DFT results

r2SCAN-D4//PBE0-D3(BJ) gives the gas-phase reaction Mo(NMe2)4 → MoH(NMe2)3 + MeN=CH2 (remark: not checked against measurements; a ground state's spin is unsure) a reaction enthalpy change, ΔH<sub>rxn</sub> (298 K) of 171.0 kJ mol⁻¹. DD-r2SCAN gives N on O's site next to a vacancy of O in bixbyite In2O3 in Ia-3 (in its lowest form at each charge) (remark: not checked against measurements) a ΔV<sub>rel</sub> (q = +1, E<sub>F</sub> = E<sub>V</sub>) of 4.1 Å³, a charge-state +1 relaxation volume, Fermi level pinned to the conduction band edge of 9.8 Å³, a lowest (most negative or least positive) strain derivative of the formation energy among defect orientations, (001) biaxial tension, charge state +1, Fermi level at the valence band maximum of -74 meV/%, a largest (most positive) strain derivative of the formation energy among defect orientations, (001) biaxial tension, charge state +1, Fermi level at the valence band maximum of -23 meV/%, a minimum ∂E<sub>form</sub>/∂ε over orientations, uniaxial tension along [110] with lateral relaxation, charge state +1, Fermi level at E<sub>v</sub> of -45 meV/% and a maximum strain derivative of the defect formation energy over orientations, uniaxial tension along [110], charge state +1, Fermi level at the VBM of 2 meV/%.